## a-In-Ga-O (cation ratio In:Ga = 2:1), O atom (neighbours In at 2.09 Å (which has 6 O), In at 2.19 Å (6 O), In at 2.20 Å (6 O), In at 2.30 Å (5 O); 2.88 Å from the defect) at an O vacancy (charge +2; the missing O was bonded to 4 In; nearest metals In at 1.8 Å, In at 2.3 Å, In at 2.5 Å, In at 2.8 Å and Ga at 3.5 Å)
LAK ΔSCF on r2SCAN geometries results
remark: not checked against measurements; a learned potential made the glass; includes a lasting rearrangement of the glass; without the cell's charged background, about 0.2 eV higher per unit of positive charge
O 1s XPS binding energy shift vs. the mean over O atoms in the defect-free film: 0.26 eV

## 4H-SiC (P63mc), Al on Si's site next to O on C's site, 4H polytype, charge +1, on the Si site with 4 C at 1.88 to 1.89 Å and the C site with 4 Si at 1.88 to 1.90 Å, atom: O with 3 Si at 1.95 to 1.97 Å and 1 Al at 2.07 Å, part of the defect
r2SCAN ΔSCF results
remark: such values missed their lab check
ΔE_B(O 1s) relative to O_C (q = +2): -0.38 eV
initial-state contribution to the O 1s core-level shift relative to substitutional O on the C site in charge state +2: -0.60 eV
O 1s XPS shift due to final-state effects (referenced to oxygen substituting for carbon in the +2 charge state): 0.22 eV

## Al₂O₃ on (001) germanium, O atom (bonded to 2 Al at 1.80 to 1.96 Å and 1 Ge at 1.89 Å; 2.1 Å from the defect's centre; 1.8 Å into the amorphous Al2O3 from the interface) at a Ge dangling bond (backed by three Ge) with added F (charge 0; 0.4 Å into the amorphous Al2O3 from the interface) in a stack
r2SCAN ΔSCF on HSE06 geometries results
remark: atoms' shifts narrowly missed their lab check; one small model of the interface; the defect has rebonded away from its first site
E_B(O 1s, with defect) − E_B(O 1s, same atom without defect): 0.15 eV

## a-InGaZnO (In:Ga:Zn = 3:1:2), O atom (neighbours Ga at 1.83 Å (which has 4 O), Zn at 1.90 Å (4 O), In at 2.15 Å (5 O); 3.08 Å from the defect) at interstitial H (charge -1; as H on metal; nearest metals Zn at 1.6 Å, Zn at 1.8 Å, Zn at 3.0 Å, Zn at 3.6 Å and Ga at 3.7 Å)
r2SCAN ΔSCF results
remark: not checked against measurements; a learned potential made the glass; usually not the lowest form at this charge; includes a lasting rearrangement of the glass; without the cell's charged background, about 0.2 eV higher per unit of positive charge
O 1s XPS binding energy shift vs. the mean over O atoms in the defect-free film: 0.20 eV

## amorphous In-Ga oxide (In:Ga = 1:2), O atom (neighbours Ga at 1.85 Å (which has 4 O), Ga at 1.86 Å (4 O), Ga at 1.96 Å (5 O); 3.0 Å from the defect) at an O vacancy (charge +2; the missing O was bonded to 3 Ga; nearest metals Ga at 2.2 Å, Ga at 2.6 Å, Ga at 2.6 Å, Ga at 3.1 Å and Ga at 3.2 Å)
r2SCAN ΔSCF results
remark: not checked against measurements; a learned potential made the glass; includes a lasting rearrangement of the glass; without the cell's charged background, about 0.2 eV higher per unit of positive charge
O 1s XPS binding energy shift vs. the mean over O atoms in the defect-free film: 0.70 eV

## a-ZrO₂ on a-Al₂O₃, O atom (bonded to 3 Zr at 2.01 to 2.17 Å; 2.4 Å from the defect's centre; 1.5 Å into the amorphous ZrO2 from the interface) at an O vacancy (charge -1; spin moment 1 μB; 0.1 Å into the amorphous Al2O3 from the interface) in a stack
PBEsol ΔSCF on HSE06 geometries results
remark: atoms' shifts narrowly missed their lab check; one small model of the interface; the mean of any spin-split line
E_B(O 1s, with defect) − E_B(O 1s, same atom without defect): 0.03 eV

## a-In-Zn-O (cation ratio In:Zn = 5:1), O atom (of those within 4 Å) whose 1s level changes most at an O vacancy (charge 0)
HSE06 ΔSCF on r2SCAN geometries results
remark: not checked against measurements; a learned potential made the glass; most sites may ionize in a larger cell; some sites aren't minima in HSE06; some sites include a lasting rearrangement of the glass
average O 1s binding energy shift of 21 sites with respect to the O average in the defect-free film: 0.03 eV
lowest of 21 site-resolved oxygen 1s binding-energy shifts, with the oxygen mean in the defect-free film taken as zero: -0.99 eV
O 1s binding energy minus its mean over O atoms in the defect-free film, highest of 21 sites: 0.58 eV
1-sigma scatter of the oxygen 1s core-electron binding energy shift (ΔCEBE) across 21 sites: 0.40 eV
mean O 1s binding-energy shift of the 3 sites coordinated by 2 In and 2 Zn, referenced to the mean for O in the defect-free film: 0.00 eV
ΔE_B(O 1s) relative to the O average in the defect-free film (mean of the 4 sites coordinated to 3 In): -0.52 eV

## a-Ga-Zn-O (cation ratio Ga:Zn = 1:1), O atom (of a hydroxyl; neighbours Ga at 1.85 Å (which has 4 O), Zn at 1.97 Å (4 O); H at 0.984 Å; 0.98 Å from the defect) at interstitial H (charge +1; as a hydroxyl; nearest metals Ga at 2.4 Å, Zn at 2.5 Å, Ga at 2.6 Å, Zn at 3.1 Å and Zn at 3.1 Å)
HSE06 ΔSCF on r2SCAN geometries results
remark: a learned potential made the glass; includes a lasting rearrangement of the glass; without the cell's charged background, about 0.2 eV higher per unit of positive charge
O 1s XPS binding energy shift vs. the mean over O atoms in the defect-free film: 1.24 eV

## hydroxylated β-Ga2O3(010), with 5.8 terminal OH and 5.8 bridging OH per nm², O atom (in C2H6GaO3; bonded to O and Ga, and to Ga of the surface) of the adsorbed product of the step O-GaMe2* + O3 → O-GaMe(OOOMe)* (earlier: GaMe3 binds at O-H and loses Me as CH4), coverage 0.73 per nm²
PBEsol ΔSCF on r2SCAN+rVV10 geometries results
remark: not checked against measurements; the product may have lower forms
O 1s core-level shift with respect to O bound to another O in gaseous O₃: -4.40 eV

## a-Al₂O₃ between two Mo(110) contacts (6.2 extra O/nm²), O atom (bonded to 4 Al at 1.84 to 2.08 Å; 2.5 Å from the defect's centre; 4.4 Å into the amorphous Al2O3 from the electrode's outer plane) at an O vacancy (3.7 Å into the amorphous Al2O3 from the electrode's outer plane) in a stack
LAK ΔSCF on r2SCAN geometries results
remark: atoms' shifts narrowly missed their lab check; one small model of the interface; the stack has a lower, rebuilt form; the shift's zero is unsure by a few tenths of an eV
O 1s CLS vs. the mean BE 3–5.5 Å from the metal in defect-free a-Al₂O₃: 1.21 eV

## monoclinic HfO₂(001) after fluorination, with 7.6 F atoms/nm² in bridge sites, O atom (bonded to H and C; donating an H bond to O) of intact adsorbed acetylacetone (enol), θ = 0.95 nm⁻²
r2SCAN ΔSCF on r2SCAN+rVV10 geometries results
remark: not checked against measurements; one of several forms of this termination; the surface is metastable, as it has a lower form
O 1s binding energy shift referenced to the O bonded to H and C in gas-phase Hacac: 0.93 eV
initial-state part of the O 1s shift (relative to O bonded to H and C in gaseous Hacac): 1.94 eV
final-state (screening) part of the O 1s shift (relative to O bonded to H and C in gaseous Hacac): -1.01 eV

## Hf₀.₅Zr₀.₅O₂/SiO₂ gate stack on Si(001), O atom (bonded to 2 Si at 1.62 to 1.69 Å with an angle of 140°; 3.4 Å from the defect's centre; 1.0 Å into the amorphous SiO2 from the Si/SiO2 interface at the channel's upper face) at a Si dangling bond (backed by three Si) (charge -1; 0.2 Å into the Si from the Si/SiO2 interface at the channel's upper face) in a stack
r2SCAN ΔSCF on HSE06 geometries results
remark: atoms' shifts narrowly missed their lab check; one small model of the interface
E_B(O 1s, with defect) − E_B(O 1s, same atom without defect): -0.53 eV

## adsorbate-free Cu (111) facet, O atom (bonded to P, and to Cu of the surface) of intact adsorbed BuPO3H2, θ = 0.67 nm⁻²
r2SCAN ΔSCF on r2SCAN+rVV10 geometries results
remark: not checked against measurements
core-level O 1s binding-energy shift (relative to O bonded to P in gaseous BuPO3H2, after adding the adsorbate-free surface's work function): -0.52 eV
initial-state part of the O 1s shift (relative to O bonded to P in gaseous BuPO3H2, after adding the adsorbate-free surface's work function): 1.95 eV
final-state (screening) part of the O 1s shift (relative to O bonded to P in gaseous BuPO3H2, after adding the adsorbate-free surface's work function): -2.47 eV

## a-HfO₂ on a-In₃GaZn₂O₈, O atom (bonded to 1 H at 0.97 Å, 1 Ga at 1.90 Å and 1 In at 2.21 Å; bonded to the added H; 6.3 Å into the amorphous In3GaZn2O8 from the interface) at W on In's site with added H (charge +4; 4.5 Å into the amorphous In3GaZn2O8 from the interface) in a stack
r2SCAN ΔSCF on HSE06 geometries results
remark: atoms' shifts narrowly missed their lab check; one small model of the interface; includes a wider rearrangement of the stack
O 1s binding energy shift relative to the average inside the defect-free amorphous In₃GaZn₂O₈: 2.67 eV

## a-InGaZnO (In:Ga:Zn = 2:3:1), O atom (of a hydroxyl; neighbours In at 2.19 Å (which has 6 O), In at 2.20 Å (6 O), In at 2.32 Å (5 O); H at 1.005 Å; 1.01 Å from the defect) at interstitial H (charge +1; as a hydroxyl; nearest metals Ga at 2.6 Å, Zn at 2.6 Å, In at 2.7 Å, In at 2.7 Å and In at 2.7 Å)
LAK ΔSCF on r2SCAN geometries results
remark: a learned potential made the glass; the structure isn't a minimum in HSE06; includes a lasting rearrangement of the glass; without the cell's charged background, about 0.2 eV higher per unit of positive charge
O 1s XPS binding energy shift vs. the mean over O atoms in the defect-free film: 1.01 eV

## hexagonal La2O3 (P-3m1), F on O's site next to Si on La's site, charge 0, on the O site with 4 La at 2.37 to 2.45 Å, atom: O with 1 Si at 1.72 Å and 3 La at 2.51 to 2.75 Å, 1.7 Å from the defect
HSE06 ΔSCF on r2SCAN geometries results
remark: such values missed their lab check
O 1s core-level shift relative to the same site in the perfect crystal: 0.67 eV
O 1s binding energy minus its site-averaged value in the defect-free lattice: 0.80 eV